{"compound": "Ca3Co4Si4", "space_group": "I-43m", "method": "r²SCAN", "CIELAB lightness L*": 72, "redness (a*)": 1, "b* value": 4, "CIELAB chroma C*": 4}